Compound	Space group	Case	Theory	Result
MgZnAsF	P3m1, No. 156	-	PBE+D3(BJ)	calculated band gap 0.53 eV
Nb2CSi	Pmmn, No. 59	3 GPa	AM05	density of states within about 0.2 eV of the Fermi level 0.612 states/eV per atom
CdZnTe2	P3m1, No. 156	-3% strain along [11-20], no Poisson relaxation	HSE06@PBE	calculated smallest direct gap 1.344 eV
ZrSnO4	Cmmm, No. 65	ε_biax = -2% in the (010) plane	DFT-PBE	calculated band gap 2.53 eV